Computed values

With MACE-MPA-0 (machine-learned potential), we obtain for neutral hydrogen at an interstitial site (H_i) in InGaN2 in P-4m2, tetragonal (32 atoms per supercell, pure elements as reference) an E_form of 0.57 eV.